First-principles data

Nb3MoRu2, (010) film, about 13 Å thick ({110} on the underlying cubic axes), with Ni for the outermost Ru by PBEsol -> DOS near EF (about ±0.2 eV) 0.926 states/eV per atom
TaV2N (001) surface [#12], film thickness 11.3 Å by PBEsol -> average nearest-neighbor distance ⟨dNN⟩ 1.966 Å, geometric slab thickness excluding atomic radii 10.24 Å, minimum atomic pair distance r_min 1.826 Å
La8GeSe4S3 [#166] by r2SCAN+SOC -> DOS near EF (about ±0.4 eV) 0.481 states/eV per atom
Ca2Pt2Sn (100) surface [#71], film thickness 8.9 Å by HSE06 -> DOS near EF (about ±0.2 eV) 0.463 states/eV per atom
Mg8In [#139], neutral missing magnesium atom (next to 1 In and 11 Mg), 27-atom host supercell by OFR2 -> DOS near EF (about ±0.4 eV) 0.427 states/eV per atom
Cs5Hg19 [#87], indium replacing mercury (4-fold site), substitution level 1/19 by PBEsol -> DOS near EF (about ±0.4 eV) 0.430 states/eV per atom
Pd2AuAgSn4 [P2/m] by r2SCAN+SOC -> DOS near EF (about ±0.4 eV) 0.352 states/eV per atom
HfTa2SnSe8 [#10], neutral tantalum-on-selenium antisite defect (next to 1 Sn and 2 Ta), 36-atom host supercell by r2SCAN+D3(BJ) -> mean radial shift ⟨Δr⟩ of the defect's first neighbours (negative if inward) -0.242 Å, maximum host-atom displacement 1.293 Å